| Formula | Case | Method | Isotropic HFCC for ¹³C [MHz] | Anisotropic ¹³C HFC A_aniso (A∥ = A_iso + 2A_aniso) [MHz] | ∫(ρ↑ − ρ↓) dV over the atom's Voronoi cell [electrons] |
|---|---|---|---|---|---|
| 4H-SiC | nearest-neighbor O(i)–N(i) pair, 4H polytype, charge +2, spin 1/2, about Cs symmetry, nucleus: C with 1 N at 1.43 Å, 1 O at 1.43 Å and 2 Si at 1.90 Å, 1.43 Å from the atom with the most spin | DD-PBE0 on HSE06 geometries | -11.0 | 12.3 | 0.096 |